Computed values

When diffusion of the interstitial H along the Σ5 (310)[001] symmetric tilt grain boundary in CsCl-type IrAl is calculated with DFT-r2SCAN (remark: not checked against measurements), the E_segr vs the same defect in bulk IrAl (<0 = bound) is -1.61 eV.
When a Si dangling bond (backed by two Si and one Ge, a model of the Pb1 centre) near the interface of SiO2 on fully strained Si0.75Ge0.25(001) (a_∥ = a_Si) (1.0 Å into the Si0.75Ge0.25 from interface 1, total charge 0, reaction: Si• + HF → Si-F + H) is calculated with HSE06 + transition-state theory with a kT/h prefactor (remark: one path at one site in one model; a route with other bond changes is lower; an end point may not be fully relaxed; more than one step, with one saddle converged; not checked against measurements), the log10 k_r (s⁻¹, ZPE-corrected, T = 125 °C) is -3.2 and the log10 k_r (s⁻¹, ZPE-corrected, T = 400 °C) is 3.6.
We ran transition-state theory on optB88-vdW//r2SCAN+rVV10 on the reaction [C6H13S]* + Ru(tmm)(CO)3 → [C6H13S]Ru(tmm)(CO)2* + CO (Ru(tmm)(CO)3 = tricarbonyl(trimethylenemethane)ruthenium) at a full inhibitor layer of hexanethiol (bound by HexSH → C6H13S* + ½ H2; 6.1 per nm²) on Cu(111) (clean surface) (10 Pa gas pressure, 1.48 nm² cell) (remark: not checked against measurements; a structure isn't fully relaxed; from a constrained structure, not a true saddle; its electronic state is in doubt; the final products' energy is unknown; with estimated vibrations) and found that its base-10 logarithm of the per-site net rate in s⁻¹ at 150 °C, assuming no competing reactions is -111.9, its base-10 logarithm of the per-site net rate in s⁻¹ at 250 °C, assuming no competing reactions is -90.7 and its base-10 logarithm of the per-site net rate in s⁻¹ at 350 °C, assuming no competing reactions is -76.2.
We ran DFT-PBEsol on W65P35 in the amorphous state (from a melt-quench simulation) (remark: a learned potential made the glass) and found that its separation of the closest pair of P atoms is 2.27 Å, its shortest P–W distance is 2.28 Å and its separation of the closest pair of W atoms is 2.53 Å.
When a pair made of a silver substitutional on zinc and a hydrogen interstitial defect (Ag_Zn–H_i) in ZnO (charge 0, atom: O with 3 Zn at 1.92 to 1.95 Å and 1 Ag at 2.20 Å, 2.2 Å from the defect) is calculated with HSE06 ΔSCF on r2SCAN geometries (remark: such values missed their lab check), the O 1s BE shift vs. pristine crystal is -0.53 eV.
We ran detailed balance with unit sticking on optB88-vdW//rev-vdW-DF2 on C6H6 adsorbed on Ni(111) (remark: the same calculation in rev-vdW-DF2 missed its lab check on binding energies) and found that its log10(k_des/s⁻¹) at 200 °C is -0.4, its log10(k_des/s⁻¹) at 300 °C is 2.6 and its log10(k_des/s⁻¹) at 400 °C is 4.7.
When a ruthenium substitutional on aluminum (Ru_Al) in ordered In0.125Al0.875N (Cm, monoclinic) (ordered alloy, Wyckoff position 4b, coordinated by 4 N at an average distance of 1.90 Å) is calculated with r2SCAN with HSE06 band edges (remark: a charge may not be stable), the q_max (stable charge states) is 3 e and the lowest value of q among the stable charge states is -2 e.
When gaseous RuBr (name: ruthenium monobromide) is calculated with ωB97M-V//ωB97X-D3(BJ), the Ru 5s component of the MO hosting the attached electron after geometry relaxation of the anion is 69 %, the Br 4p component of the MO hosting the attached electron after geometry relaxation of the anion is 10 %, the fraction of the excess-electron orbital not spanned by the occupied free-atom shells at the anion equilibrium geometry is 14 % and the r_rms (added-electron orbital, anion at its optimized geometry) is 2.3 Å.
When the 90° partial dislocation of Shockley type in InP (F-43m, cubic) (Burgers vector 1/6⟨112⟩, line along ⟨110⟩, glide plane (111), core structure: glide set, with the single-period reconstruction, dipole array with cores 20 Å apart) is calculated with dielectric-dependent r2SCAN hybrid on r2SCAN geometries (remark: the same calculation in r2SCAN missed its lab check), the mean dislocation core energy difference from the lowest r2SCAN structure, averaged over In and P cores is 0.030 eV/Å.
When Li on In's site in bixbyite In2O3 (Ia-3) (in its lowest form at each charge) is calculated with DFT-r2SCAN (remark: not checked against measurements), the V_rel (q = 0) is -3.3 Å3, the (dE_f/dε_∥)_min over orientations, (001) biaxial strain, tension positive, q = 0 is -21 meV/%, the maximum dE_f/dε over defect orientations for biaxial tensile strain in the (001) plane, charge state 0 is 130 meV/%, the minimum ∂E_form/∂ε over orientations, uniaxial tension along [110] with lateral relaxation, charge state 0 is -7 meV/% and the strain derivative of the defect formation energy for uniaxial stress along [110] (tensile strain positive), charge state 0, maximum over defect orientations is 93 meV/%.
We ran HSE06 ΔSCF on an O atom (bonded to 1 H at 0.96 Å and 2 Al at 1.89 to 1.99 Å; bonded to the added H; 2.6 Å into the amorphous Al2O3 from the interface) at interstitial H (charge +1; 1.9 Å into the amorphous Al2O3 from the interface) in a stack of a-HfO2/a-Al2O3 stack (remark: atoms' shifts narrowly missed their lab check; one small model of the interface; the band offset between the layers probably has the wrong sign) and found that its O 1s core-level shift with respect to the mean binding energy in the interior of a-HfO2 without the defect is 3.31 eV.
We ran r2SCAN+rVV10//rev-vdW-DF2 on the reaction SiHOCH3* → SiOCH3* + H* on Si-terminated TaSi2(10-12) (remark: the same calculation in rev-vdW-DF2 missed its lab check; the surface itself rearranges) and found that its energy barrier for the surface reaction from the adsorbed initial state is 0.09 eV.
We ran DFT-PBEsol on a phosphorus interstitial defect (P_i) in zinc-blende ZnS (F-43m, cubic) (in the lowest-energy configuration along its migration path) (remark: a rival form or path lies close; not checked against measurements) and found that its lowest of the three principal elastic dipole components, charge -1, Fermi level pinned to the VBM (positive = lattice dilation) is 5.1 eV, its P_2 (principal elastic dipole components ordered P_1 ≤ P_2 ≤ P_3, positive = expansive), q = -1, E_F = E_VBM is 5.4 eV and its maximum eigenvalue of the elastic dipole tensor P_ij for q = -1 and E_F = E_VBM (positive = expansive) is 19.5 eV.
When a parallel bilayer of MoSe2 in AbA BcB stacking (under a vertical pressure of 0.5 GPa, sites lettered from the bottom, anions in capitals) is calculated with HSE06 on r2SCAN+rVV10 geometries (remark: not checked against measurements), the calculated bandgap is 1.70 eV.
We ran ωB97M(2)//PBE0-D3(BJ) on the gas-phase reaction ZnH(OSiMe3) → Zn + SiMe3(OH) (remark: not checked against measurements) and found that its single-step enthalpy barrier at 298 K is 290.2 kJ mol⁻¹.
We ran RPBE//r2SCAN+rVV10 on the clean Mo(100) surface after uptake of 1.3 F atoms/nm² (periodic surface cell, 0.79 nm² in area) (remark: a rebuilt layer, which a real surface needn't reach; r2SCAN+rVV10 missed its lab check on level shifts; r2SCAN+rVV10's magnetism here may be an artefact) and found that its E_vac − E_F is 4.08 eV and its shift in work function (ΔΦ) caused by the surface modification is 0.18 eV.
We ran r2SCAN + Boltzmann transport with a constant mean free path on La2C3 (I-43d) (r2SCAN structure) (remark: this method missed its lab check; the bands' parts of the mean Hall coefficient nearly cancel, so unequal scattering could change even its sign) and found that its 1/(e·abs(mean R_H)) at 295 K is 1.99 ×10²² cm⁻³ and its Hall-effect mobility at 295 K per nm of carrier mean free path is 0.687 cm²/(V s).
We ran transition-state theory on r2SCAN+rVV10 on MoO2Cl2 adsorbed on a full inhibitor layer of (dimethylamino)trimethylsilane (bound by SiMe3(NMe2) + H* → SiC3H9* + C2H7N; 2.5 per nm²) on amorphous Si2N2O substrate exposing 1.7 NH2, 3.4 OH and 3.4 NH sites per square nanometer (10 Pa gas pressure, 1.18 nm² cell) (remark: not checked against measurements; one patch of a glass that a learned potential made; the slab has a lower form; with estimated vibrations) and found that its log10 of the equilibrium fractional coverage of the molecular (non-dissociated) precursor state at 400 °C, ignoring its reactions is -9.9.
When a free-standing 0.43 nm diameter [10-10] nanowire of Co (P63/mmc) (6 atoms per repeat) is calculated with DFT-PBEsol, the average bond length change upon relaxation from the ideal cut is -4.6 % and the max. NW cross-sectional width (nucleus to nucleus) is 2.9 Å.
We ran rev-vdW-DF2//r2SCAN+rVV10 on the reaction SiH4(g) → SiH3* + H* (dissociative adsorption; SiH3 goes to the Al adatom and H to the N rest atom) at an adatom and the nearest rest atom (bare Al and bare N) on clean AlN(000-1)-2×2 with Al adatoms (1.00 nm² cell) (remark: not checked against measurements) and found that its energy of adsorption before reaction, with negative values for bound states is -0.55 eV, its product energy referenced to the separated reactants is -2.46 eV and its energy of reaction from isolated reactants to product, at the best site identified is -2.85 eV.
We ran DD-PBE0 on HSE06 geometries on Al on Zn's site next to a vacancy of In in InGaZnO4 (P2/m) (Ga and Zn ordered in rows, charge -1, spin 1/2, on the In site with 6 O at a mean 2.19 Å, about Cs symmetry) and found that its total spin population on the Al atoms is 0.00 electrons, its total spin population on the Ga atoms is 0.00 electrons, its total spin population on the In atoms is -0.01 electrons, its total spin population on the O atoms is 1.01 electrons and its total spin population on the Zn atoms is 0.01 electrons.
We ran r2SCAN+rVV10//rev-vdW-DF2 on CHOH(ads) → COH(ads) + H(ads) on Ni-terminated δ-Ni2Si(100) (axes b < a < c) (remark: not checked against measurements) and found that its Δ_rE for separately adsorbed species is 0.26 eV.
When the reactant complex of the gas-phase protolysis Pt(CH3)2(cod) + HCl → Pt(CH3)(cod)Cl + CH4 (singlet; cod: 1,5-cyclooctadiene) is calculated with ωB97X-D3(BJ), the entropy with respect to the infinitely separated reactants (298 K, 1 bar) is -125.6 J/(mol K) and the total Hirshfeld charge of the reactant 1 fragment is 0.07 e.
When diamond:N (Fd-3m host, 0.781% N occupancy of the C sites, 1.4×10²¹ dopants per cm³) (periodic dopant array, charge state q = 0, cell fixed to the undoped r2SCAN lattice, local symmetry 3m, no SOC) is calculated with LAK on r2SCAN geometries (remark: not checked against measurements), the conduction band velocity normalized to the undoped band's at the level one electron per dopant would reach (corrected for the dopant array's band folding) is 0.99, the spectral weight of the unfolded conduction band at the level corresponding to one electron per dopant is 79 %, the fraction of conduction-band weight on nitrogen at the level one electron per dopant would fill to is 3.0 % and the wavefunction weight of the undoped conduction band on the replaced atom, at the nominal Fermi level for one electron per impurity atom is 0.8 %.
We ran ωB97X-D3(BJ) on the reactant complex of the gas-phase ligand exchange Pt(CH3)3Cp + AlH3 → PtH(CH3)2Cp + AlH2(CH3) (spin singlet) and found that its entropy with respect to the infinitely separated reactants (298 K, 1 bar) is -174.4 J/(mol K), its length of the extra platinum-aluminum bond connecting the two reaction partners is 2.81 Å, its Mayer bond order of the additional Pt–Al bond between the two reactants is 0.24, its length of the extra carbon-aluminum bond connecting the two reaction partners is 2.12 Å, its Mayer bond order of the additional C–Al bond between the two reactants is 0.54 and its total Hirshfeld charge of the reactant 1 fragment is 0.18 e.
We ran ωB97M-V/SMD//B3LYP-D4 on the Si-Si bond-breaking attack of HF2⁻(aq) on the SiH2(OH)-SiH(SiH3)2 cluster model of silicon (3 additional explicit water molecules, 1 M etchant, associative mechanism) (remark: this method missed its lab check) and found that its Δ‡G at 25 °C (greatest increase from the reactants or any preceding local minimum) is 49.7 kJ mol⁻¹, its log10 of the Eyring rate constant per bond (s⁻¹) at 25 °C and 1 M etchant is 4.1 and its log_10 of the per-bond second-order Eyring rate constant (M⁻¹ s⁻¹) at 25 °C in the dilute limit is 4.1.
When RuP3 (P-1, triclinic) is calculated with RPBE//rev-vdW-DF2 (remark: on a k-mesh that can miss the band edges), the calculated bandgap is 1.02 eV.
We ran DFT-r2SCAN on the D513 Ni2Al3(11-20) / 4 atomic planes of hcp Ru(0001) / D513 Ni2Al3(11-20) junction (listed from the bottom up, matched at 2:11:2 surface cells, strained by up to 3%, each crystal's close-packed rows turned from the last one's by 2° then 2°) (remark: this method missed its lab check; an idealized interface) and found that its work of adhesion W_ad between the Ru layer and the top Ni2Al3 layer is 4.01 J/m².
When the gas-phase reaction Ge(vinyl)Cl3 → GeHCl3 + C2H2 is calculated with r2SCAN-D4//PBE0-D3(BJ) (remark: not checked against measurements), the enthalpy change of the reaction at 298 K is 191.0 kJ mol⁻¹.
When gaseous Si(OMe)3(OtBu) (name: (tert-butoxy)trimethoxysilane) is calculated with ωB97X-D3(BJ), the Hirshfeld charge q(Si) is 0.54 e, the Hirshfeld charge summed over the atoms of a single methoxo ligand is -0.15 e and the Hirshfeld (stockholder) charge of the t-butoxy moiety is -0.12 e.
When TS3 (GaCl2(H2O)-PH2 + HCl, Ga–P cleavage path, GaP cluster model, aq.) (3 further explicit waters, etchant at 1 mol/L, its parts already together, a path on which the metal first binds the new group; at this point: Ga-P breaks) is calculated with B3LYP-D4/C-PCM, the Ga–P_LG distance (LG: leaving group) is 3.070 Å and the unsigned wavenumber of the imaginary mode is 71 1/cm.
When the reaction HfCpCl3 → Hf(C5H5)Cl2* + Cl* (HfCpCl3 = trichloro(cyclopentadienyl)hafnium) at a full inhibitor layer of acetylacetone (enol) (bound by Hacac → C5H7O2* + ½ H2; 2.5 per nm²) on Ru(0001) (clean surface) (10 Pa gas pressure, 1.57 nm² cell) is calculated with transition-state theory on optB88-vdW//r2SCAN+rVV10 (remark: not checked against measurements; from a constrained structure, not a true saddle; the inhibitors move aside, over an unknown barrier; the top may be a constrained point on the way into the layer; with estimated vibrations), the log10 of the rate constant from the adsorbed state in s⁻¹ at 250 °C is 2.0.